Simulation summary

Q: What does AM05 give for Zr2CuAsP [P3m1] ((4,4) superlattice)?
A: The electronic DOS in a window of about ±0.4 eV centered on the Fermi energy is 0.459 states/eV per atom.

Task: estimate the DFT-HSE06 result for CsScTe2 [R-3m].
Answer: harmonic average of the effective mass of holes over crystal directions 0.314 m_e

Q: What does DFT-r2SCAN give for Ag4SiGeS2Te4 [Cm] ((1,1) superlattice) (remark: doubtful: the gap is so narrow that the bands may be inverted)?
A: The conduction-band effective mass is 0.14 m_e.

Task: estimate the DFT-PBEsol result for NbMoAs2 [C2] ((3,3) superlattice).
Answer: mean atomic volume 16.5 Å³/atom

Q: What does PBEsol+DMFT give for FeNiZn4CdAg [Pmmm] ((1,1) superlattice)?
A: The calculated Eg is 0.00 eV.

Task: estimate the DFT-PBEsol result for TaNbPd2 [Pmma] ((1,1) superlattice).
Answer: mean atomic volume 16.2 Å³/atom

Task: estimate the HISS result for Ti2AgAu [P2/m] ((2,2) superlattice) (remark: doubtful).
Answer: mean atomic volume 17.3 Å³/atom

Task: estimate the HSE12s result for Au6CuPdIn2 [P3m1] ((1,1) superlattice).
Answer: calculated Eg 0.00 eV